Simulation summary

| compound | system | theory | remark | A$_{iso}$(²⁹Si) [MHz] | ²⁹Si anisotropic hyperfine parameter b (with A∥ = a + 2b) [MHz] |
|---|---|---|---|---|---|
| c-silicon | Hf in an interstitial position (Hf$_{i}$), charge 0, spin 1, about C3v symmetry, nucleus: Si with 4 Si at 2.32 to 2.49 Å and 1 Hf at 2.47 Å, 2.47 Å from the atom with the most spin | HSE06 hybrid DFT | the ground state is unsure; sensitive to the k-mesh; the isotropic part lacks core polarization | 7.49 | -0.40 |